Ta<sub>Zr</sub> (site 1 of 3) in Zr<sub>3</sub>HfS<sub>8</sub> (Pm) (substituted fraction x = 1/6) was studied in DFT (PBEsol), where its substitution energy equals 2.22 eV.